Simulation summary

Formula & Symmetry & Functional & Remark & Heat of formation [eV/atom] & observed \\
\hline
Ca4SnGeTe6 & C2/m, monoclinic & HSE06 & - & -1.24 & - \\
ErLa2O4Cl & P4/mmm, tetragonal & SOGGA & not the ground state & -3.21 & - \\
NaYCl2Br2 & R3m, rhombohedral & r2SCAN & - & -2.20 & - \\
La8Pd2Ag & C2/m, monoclinic & PBEsol & - & -0.32 & - \\
AuCuBr6 & P3, trigonal & PET-OMAD-S (machine-learned potential) & - & -0.23 & - \\
ordered Sn0.25Si0.25Ge0.5 & Pmm2, orthorhombic & r2SCAN & - & 0.09 & - \\
Lu2PBi & P4/nmm, tetragonal & PBEsol & - & -0.81 & - \\
Pb2CdS2Se & C2/m & r2SCAN & - & -0.68 & - \\
Sc5As4S & I4/mmm, tetragonal & PBEsol & - & -1.55 & - \\
Pb3SiO & Pm-3m, cubic & LDA & doubtful: it includes the strain energy of another functional's geometry & -0.11 & - \\
TaCo4Ge6 & I-42m, tetragonal & PET-OMat-S (machine-learned potential) & - & -0.13 & - \\
CdPbCu4O6 & Pmm2, orthorhombic & rMS-RPBEl & doubtful: it includes the strain energy of another functional's geometry & -0.51 & - \\
Sr3IrC3P2N & Pm, monoclinic & PBEsol & - & -0.36 & - \\
Mg4Cd3Se5Te2 & R3m & r2SCAN & - & -0.97 & - \\
ordered W0.5Mo0.5Ru & P4/mmm, tetragonal & r2SCAN & - & 0.08 & - \\
Zr3Rh4Ni & P4/mmm, tetragonal & r2SCAN & - & -0.66 & - \\
K4Ca4AsP3 & P-1, triclinic & HSE06 & - & -0.88 & - \\
NaAlS2 & R3m, rhombohedral & HSE06 & - & -1.20 & - \\
CdBe2S2Se & R3m, rhombohedral & r2SCAN & - & -0.85 & - \\
La2BiO2 & I4/mmm, tetragonal & LAK & doubtful: it includes the strain energy of another functional's geometry & -2.96 & - \\
Sn4Ge5Si5 & R3m, rhombohedral & r2SCAN & - & 0.12 & - \\
CaZrO3 & I4/mcm & BLYP & - & -3.51 & CaZrO3 (Pnma): formation enthalpy = -1765.2 kJ/mol (298 K) \\
In4B2N5As & P3m1 & LDA & doubtful: it includes the strain energy of another functional's geometry & -0.12 & - \\
Sc3BP4 & R3m, rhombohedral & r2SCAN & - & -0.63 & - \\
Mn2Mg5Ga & Pbam & HSE06 & - & 0.02 & - \\
BaPtBiO6 & P-31m, trigonal & TM & doubtful: it includes the strain energy of another functional's geometry & -1.26 & - \\
HfTiP & P-62m, hexagonal & r2SCAN & - & -1.18 & - \\
Zn2PbS3 & P-3m1 & SCAN & doubtful: it includes the strain energy of another functional's geometry & -0.56 & - \\
CrPt6Pb & P4/mmm & OFR2 & - & -0.16 & - \\
HgPb3S3Se & R3m, rhombohedral & r2SCAN & - & -0.50 & - \\
MgHfBi & P4/nmm & LDA & doubtful: it includes the strain energy of another functional's geometry & -0.31 & - \\
InHgO & Cmme, orthorhombic & r2SCAN+rVV10 & doubtful: it includes the strain energy of another functional's geometry & -0.21 & - \\